First-principles data

[r²SCAN+rVV10] clean AlN(0001) surface with aluminum adatoms in a (2×2) arrangement, reaction AlCl3(g) → AlCl2* + Cl* (dissociative adsorption; AlCl2 goes to the Al adatom and Cl to the Al rest atom) at an adatom and the nearest rest atom (bare Al and bare Al), in-plane supercell area 1.00 nm² (remark: the saddle may be that of another motion): Al-Al distance at the transition state (a bond that the reaction forms) = 2.78 Å, Cl-Al distance at the transition state (a bond that the reaction forms) = 4.79 Å, Al-Cl distance at the transition state (a bond that the reaction breaks) = 3.90 Å, lower bound on the transition state's imaginary frequency = 20 cm-1